PBEsol on rescaled r2SCAN geometries run on trigonal Pt2Al3 [P-3m1], isolated 0.52 nm thick (0001) slab, 5 atomic layers, both faces Al-terminated and cut 0.97 Å above the next Pt layer, 300 K, current along [11-20] (remark: not checked against measurements) finished: conductance per unit width in the ballistic limit = 4.31 G₀/nm, area-specific ballistic conductance G_bal/A = 0.644 ×10¹⁵ S/m², ballistic conductance per unit area normalised by its bulk value = 1.33, σ/σ_bulk (same constant τ) = 1.13
r2SCAN+rVV10//rev-vdW-DF2 run on H elimination from adsorbed cyclo[C(CHCH3)CHCHCHCH] to cyclo[C(CHCH2)CHCHCHCH]* and H* on the NiSi(010) surface terminated by both Ni and Si (axes b < a < c) (remark: not checked against measurements) finished: ΔE of reaction with adsorbates at infinite separation = -0.06 eV
DD-r2SCAN run on C-type Y2O3, N_O-Hf_Y pair, in its lowest form at each charge (remark: not checked against measurements) finished: lowest principal elastic dipole moment at charge 0 (positive sign: defect expands the lattice) = -7.3 eV, intermediate principal elastic dipole component, charge 0 (sign convention: positive = expansive) = -6.7 eV, largest principal value of the elastic dipole tensor in charge state 0 (positive for lattice expansion) = -2.8 eV
LAK on r2SCAN geometries run on amorphous InGaZnO_x (In/Ga/Zn molar ratio 2/1/2), O atom (bonded to 1 In and 2 Ga; 3.09 Å from the defect) at an O vacancy (charge +2; the missing O was bonded to 2 In, 1 Ga and 1 Zn; nearest metals Zn at 2.0 Å, Ga at 2.5 Å, In at 2.6 Å, In at 2.7 Å and Ga at 2.8 Å) (remark: such values missed their lab check; a learned potential made the glass) finished: ¹⁷O NMR quadrupolar coupling parameter C_Q = 5.90 MHz